{"compound": "trigonal carborundum (SiC)", "space_group": "P3m1", "lab value": "SiC (3C, F-43m): smallest direct gap = 6.0 eV (298 K)", "method": "GW (G0W0 from PBE)", "calculated direct band gap [eV]": 3.808}